CCSD(T)//ωB97X-D3(BJ) run on gas-phase ion-pair formation e⁻ + GeCl2(NHMe2) → GeCl2⁻ + HNMe2⁺ + e⁻ (remark: not checked against measurements) finished: 0 K thermochemical limit for the reaction = 8.06 eV
r2SCAN-D4//ωB97X-D3(BJ) run on gas-phase dissociative ionization e⁻ + Si(OMe)3(dmae) → Si(OMe)3 + dmae⁺ (rearranged) + 2 e⁻, dmae: 2-dimethylaminoethoxo (remark: not checked against measurements) finished: 0 K thermochemical limit for the reaction = 9.85 eV
CCSD(T)//ωB97X-D3(BJ) run on gas-phase dissociative ionization e⁻ + GeMe3(NHMe) → GeMe2(NHMe)⁺ + CH3 + 2 e⁻ (remark: not checked against measurements) finished: 0 K thermochemical limit for the reaction = 9.12 eV
PBE0-D3(BJ)//ωB97X-D3(BJ) run on the gas-phase dissociative ionization e⁻ + Ni(OH)(dmap) → Ni(OH)⁺ + dmap + 2 e⁻, dmap: 1-dimethylamino-2-propoxo (remark: not checked against measurements) finished: 0 K thermochemical limit for the reaction = 12.63 eV
PBE0-D3(BJ)//ωB97X-D3(BJ) run on the gas-phase dissociative ionization e⁻ + Zr(NMe2)(OH)3 → Zr(OH)3 + NMe2⁺ (rearranged) + 2 e⁻ (remark: not checked against measurements) finished: 0 K thermochemical limit for the reaction = 9.44 eV
r2SCAN-D4//ωB97X-D3(BJ) run on gas-phase ion-pair formation e⁻ + NbO(OH)(OiPr)2 → Nb(OH)(OiPr)2⁺ + O⁻ + e⁻ (remark: not checked against measurements) finished: 0 K thermochemical limit for the reaction = 11.97 eV
CCSD(T)//ωB97X-D3(BJ) run on the gas-phase ion-pair formation e⁻ + Mo(MeCp)(CO) → Mo(MeCp)⁻ + CO⁺ + e⁻ (remark: not checked against measurements; some of this molecule's thresholds have a large triples correction; a ground state's spin is unsure) finished: 0 K thermochemical limit for the reaction = 15.26 eV
ωB97M-V//ωB97X-D3(BJ) run on the gas-phase dissociative electron attachment e⁻ + PtHMe(cod) → PtH(cod)⁻ (rearranged) + CH3, cod: 1,5-cyclooctadiene (remark: not checked against measurements) finished: 0 K thermochemical limit for the reaction = 1.99 eV
CCSD(T)//ωB97X-D3(BJ) run on gas-phase dissociative electron attachment e⁻ + AlMe2(OPh) → AlMe(OPh) + CH3⁻ (remark: not checked against measurements) finished: 0 K thermochemical limit for the reaction = 3.51 eV
CCSD(T)//ωB97X-D3(BJ) run on gas-phase dissociative ionization e⁻ + ScEt2(OH) → ScEt(OH) + C2H5⁺ + 2 e⁻ (remark: not checked against measurements) finished: 0 K thermochemical limit for the reaction = 11.02 eV
ωB97M-V//ωB97X-D3(BJ) run on gas-phase ion-pair formation e⁻ + MoCl5(hmds) → MoCl5⁻ + hmds⁺ (rearranged) + e⁻, hmds: bis(trimethylsilyl)amido (remark: not checked against measurements; far from the other functionals) finished: 0 K thermochemical limit for the reaction = 2.50 eV
B2GP-PLYP-D3(BJ)//ωB97X-D3(BJ) run on gas-phase dissociative ionization e⁻ + AsCl2(OiPr) → AsCl2⁺ + OiPr + 2 e⁻ (remark: not checked against measurements) finished: 0 K thermochemical limit for the reaction = 11.93 eV
B2GP-PLYP-D3(BJ)//ωB97X-D3(BJ) run on the gas-phase dissociative electron attachment e⁻ + MoCl5(OSiMe3) → MoCl5⁻ + OSiMe3 (remark: not checked against measurements) finished: 0 K thermochemical limit for the reaction = -0.95 eV
PBE0-D3(BJ)//ωB97X-D3(BJ) run on gas-phase dissociative electron attachment e⁻ + Ti(CH2Ph)Cl3 → Ti(CH2Ph)Cl2 + Cl⁻ (remark: not checked against measurements) finished: 0 K thermochemical limit for the reaction = 0.30 eV
PBE0-D3(BJ)//ωB97X-D3(BJ) run on gas-phase dissociative electron attachment e⁻ + Se(OH)(OtBu) → Se(OH)⁻ + OtBu (remark: not checked against measurements) finished: 0 K thermochemical limit for the reaction = 0.72 eV
r2SCAN-D4//ωB97X-D3(BJ) run on gas-phase dissociative ionization e⁻ + La(OH)(OEt)2 → La(OH)(OEt)⁺ + OEt + 2 e⁻ (remark: not checked against measurements; a structure keeps a stray imaginary mode) finished: 0 K thermochemical limit for the reaction = 9.19 eV
B2GP-PLYP-D3(BJ)//ωB97X-D3(BJ) run on gas-phase ion-pair formation e⁻ + Nb(tBu)Cl4 → Nb(tBu)Cl3⁺ + Cl⁻ + e⁻ (remark: not checked against measurements) finished: 0 K thermochemical limit for the reaction = 6.45 eV
B2GP-PLYP-D3(BJ)//ωB97X-D3(BJ) run on gas-phase dissociative ionization e⁻ + W(CO)4(py) → W(CO)3(py) + CO⁺ + 2 e⁻, py: pyridine (remark: not checked against measurements) finished: 0 K thermochemical limit for the reaction = 15.94 eV
PBE0-D3(BJ)//ωB97X-D3(BJ) run on gas-phase dissociative ionization e⁻ + RuH(hfac)(CO)2 → RuH(CO)2 + hfac⁺ (rearranged) + 2 e⁻, hfac: hexafluoroacetylacetonato (remark: not checked against measurements) finished: 0 K thermochemical limit for the reaction = 14.77 eV
PBE0-D3(BJ)//ωB97X-D3(BJ) run on the gas-phase dissociative electron attachment e⁻ + W(CO)5(SMe2) → W(CO)4(SMe2)⁻ + CO (remark: not checked against measurements) finished: 0 K thermochemical limit for the reaction = 0.43 eV
ωB97M-V//ωB97X-D3(BJ) run on the gas-phase ion-pair formation e⁻ + Mn(OH)(Me-amd) → Mn(Me-amd)⁺ + OH⁻ + e⁻, Me-amd: N,N'-dimethylacetamidinato (remark: not checked against measurements) finished: 0 K thermochemical limit for the reaction = 8.66 eV
CCSD(T)//ωB97X-D3(BJ) run on gas-phase electron-impact dissociative ionization ReO2Cl3 + e⁻ → O⁺ + ReOCl3 + 2e⁻ (remark: not checked against measurements; some of this molecule's thresholds have a large triples correction) finished: 0 K thermochemical limit for the reaction = 18.17 eV
CCSD(T)//ωB97X-D3(BJ) run on gas-phase dissociative electron attachment e⁻ + SiPhCl3 → SiPhCl2 + Cl⁻ (remark: not checked against measurements) finished: 0 K thermochemical limit for the reaction = 1.22 eV
PBE0-D3(BJ)//ωB97X-D3(BJ) run on gas-phase ion-pair formation e⁻ + ScH(iPr)2 → ScH(iPr)⁺ + iPr⁻ + e⁻ (remark: not checked against measurements) finished: 0 K thermochemical limit for the reaction = 8.62 eV
PBE0-D3(BJ)//ωB97X-D3(BJ) run on the gas-phase dissociative ionization e⁻ + BCl2(NC4H8) → BCl(NC4H8)⁺ + Cl + 2 e⁻, ligand: pyrrolidino (remark: not checked against measurements) finished: 0 K thermochemical limit for the reaction = 11.41 eV
CCSD(T)//ωB97X-D3(BJ) run on gas-phase dissociative ionization e⁻ + Ta(NtBu)F → TaF⁺ + NtBu + 2 e⁻ (remark: not checked against measurements; a large triples correction) finished: 0 K thermochemical limit for the reaction = 13.72 eV
r2SCAN-D4//ωB97X-D3(BJ) run on the gas-phase dissociative ionization e⁻ + ZrCl3(NiPr2) → ZrCl3 + NiPr2⁺ (rearranged) + 2 e⁻ (remark: not checked against measurements) finished: 0 K thermochemical limit for the reaction = 8.51 eV
ωB97M-V//ωB97X-D3(BJ) run on DD process e⁻ + Fe(CO)3(NC5H5) → Fe(CO)3⁻ + NC5H5⁺ + e⁻ in the gas phase, py: pyridine (remark: not checked against measurements; far from the other functionals; a ground state's spin is unsure) finished: 0 K thermochemical limit for the reaction = 9.08 eV
CCSD(T)//ωB97X-D3(BJ) run on the gas-phase dissociative electron attachment e⁻ + MoF5(SH) → MoF5 + SH⁻ (remark: not checked against measurements; some of this molecule's thresholds have a large triples correction) finished: 0 K thermochemical limit for the reaction = -0.92 eV
CCSD(T)//ωB97X-D3(BJ) run on reaction NbF5(NH3)(g) + e⁻ → NbF5(g) + NH3⁺(g) + 2e⁻ (remark: not checked against measurements) finished: 0 K thermochemical limit for the reaction = 11.37 eV
CCSD(T)//ωB97X-D3(BJ) run on gas-phase dissociative ionization e⁻ + YH(NMe2)2 → YH(NMe2) + NMe2⁺ (rearranged) + 2 e⁻ (remark: not checked against measurements) finished: 0 K thermochemical limit for the reaction = 9.52 eV
ωB97M-V//ωB97X-D3(BJ) run on gas-phase ion-pair formation e⁻ + Mo(CO)5(NMe3) → Mo(CO)5⁻ + NMe3⁺ + e⁻ (remark: not checked against measurements) finished: 0 K thermochemical limit for the reaction = 7.25 eV